Computed values

formula	space group	case	experimental value	functional	remark	result
Pb2ZnO2Br2	C2/m	-	-	LDA	-	formation energy -1.4 eV atom⁻¹
CdAg5	F-43m	-	-	r2SCAN	-	electronic DOS in a window of about ±0.2 eV centered on the Fermi energy 0.335 states/eV per atom
RbZn5	P6/mmm	-	-	PET-MAD-S 1.6 (machine-learned potential)	-	GH 16.41 GPa; Young's modulus (Voigt–Reuss–Hill average) 43.48 GPa; elastic modulus C11 51.69 GPa; elastic modulus C12 24.91 GPa; elastic modulus C13 42.59 GPa; elastic modulus C33 82.27 GPa
Rb2NaAuO	P4/mmm	-	-	r2SCANh	-	calculated Eg 1.5 eV
As4Se4I3Br	Cm	-	-	rVV10	-	hole effective mass (harmonic mean over directions) 0.809 m_0; GH 9.12 GPa; Young's modulus (Voigt–Reuss–Hill average) 24.07 GPa; highest zone-center phonon frequency of the computed cell 227.7 1/cm; AsSeBr–AsSeI mixing energy (P21/m endmembers as reference) 1.960 meV/atom; Poisson's ratio νH in the Hill approximation 0.320
SrRuNi	Imma	-	-	PBEsol	-	θD from elastic constants 310.2 K
Ba2SrCa	Pmmm	-	-	LDA	-	electronic DOS in a window of about ±0.2 eV centered on the Fermi energy 1.129 states/eV per atom; Fermi velocity averaged over the Fermi surface 3.298 10⁵ m/s
Cd3Zn4Se7	R3m	-	-	PBEsol	-	electron effective mass 0.07 m_0
HfNb2C2N	P3m1	-	-	PET-OMat-S (machine-learned potential)	-	volume 12 Å³ per atom
Rh4Ni	I4/m	at 10 GPa	-	MACE-MPA-0 (machine-learned potential)	-	frequency of the lowest Γ-point optical mode (negative values denote imaginary frequencies) 144.9 1/cm
LaAgSi	I41md	-2.4% biaxial strain in the (001) plane	-	HSE06	-	electronic DOS in a window of about ±0.2 eV centered on the Fermi energy 0.529 states/eV per atom; energy difference ΔE with respect to the unstrained lattice 13.92 meV/atom; direction-averaged in-plane stress σip (positive for tension) -4.062 GPa
VHfS3Se	P3m1	-	-	r2SCAN+rVV10	-	electronic DOS in a window of about ±0.2 eV centered on the Fermi energy 0.251 states/eV per atom; near-EF spin polarization 86.35 %; maximum local spin moment 1.294 μB
AgGaSn2	P4/mmm	-	-	HSE06	-	frequency of the lowest Γ-point optical mode (negative values denote imaginary frequencies) 33.78 1/cm
Ag2Al2Se3Te	C2	-3% (001) biaxial strain, out-of-plane dimension fixed	-	r2SCAN	-	energy difference ΔE with respect to the unstrained lattice 18.02 meV/atom; direction-averaged in-plane stress σip (positive for tension) -3.855 GPa
Be8SeO7	P3m1	-	-	PBEsol	-	volume 8 Å³ per atom
Mn2NiAl3	P4/mmm	-	-	HSE06	doubtful; without LO-TO splitting	highest optical phonon frequency at Γ 312 1/cm
zinc-blende BeS	F-43m	-2% biaxial strain in the (110) plane	-	G0W0+BSE	-	refractive index at λ = 589 nm from the Bethe–Salpeter equation 2.472
PtAg3	Pm-3m	at 2 GPa	-	HSE06	without LO-TO splitting	highest optical phonon frequency at Γ 180 1/cm
Ba2Cu2STeSe	Cm	biaxially strained by -1% in the (001) plane	-	HSE06	-	calculated Eg 1.8 eV
Li2TaBiO6	R3	-	-	r2SCAN	-	volume 11 Å³ per atom
CaAl2B2O7	R32	-	-	PBEsol	-	formation energy -2.9 eV atom⁻¹
CaAg2GaS4	I-42m	-	-	r2SCAN	-	electronic DOS in a window of about ±0.2 eV centered on the Fermi energy 0.288 states/eV per atom
Al2Ga2P2AsSb	Pmm2	-	-	PBEsol	-	GH 40.88 GPa; Young's modulus (Voigt–Reuss–Hill average) 103.1 GPa; highest zone-center phonon frequency of the computed cell 410.4 1/cm; Ga4P2AsSb–Al4P2AsSb mixing energy (Pmm2 endmembers as reference) 4.115 meV/atom; Poisson's ratio νH in the Hill approximation 0.261; HV (empirical estimate) 6.173 GPa
BaNi2Sn2O7	I4/mmm	-	-	HSE06	not the ground state	calculated Eg 2.5 eV
YCu2Al3	P6/mmm	-	-	PET-OMat-S (machine-learned potential)	-	formation energy -0.4 eV atom⁻¹
InGa3AsSb3	R3m	-3% biaxial strain in the (0001) plane	-	PBEsol	-	electronic DOS in a window of about ±0.2 eV centered on the Fermi energy 0.089 states/eV per atom; energy difference ΔE with respect to the unstrained lattice 18.25 meV/atom; direction-averaged in-plane stress σip (positive for tension) -3.515 GPa
α-divanadium pentoxide	Pmmn	+1% (001) biaxial strain, out-of-plane dimension fixed	unstrained V2O5 (Pmmn): static permittivity = 13.8	PBEsol	-	εs 19
Mg3Zn2Se5	R-3m	-	-	PBEsol	-	formation energy -0.9 eV atom⁻¹
Cs2GaCl5	I4mm	keeping the Cs2InCl5 lattice	-	PBEsol	-	εs 7
Mg3HgS4	Cmmm	-	-	HSE06	-	formation energy -1.2 eV atom⁻¹
InGa2AlAs2P2	P2	-	-	PBEsol	-	highest zone-center phonon frequency of the computed cell 401.3 1/cm; InGa2AlP4–InGa2AlAs4 mixing energy (P-42m endmembers as reference) 6.853 meV/atom
K3OI	P4/mmm	-	-	M05	-	calculated Eg 3.2 eV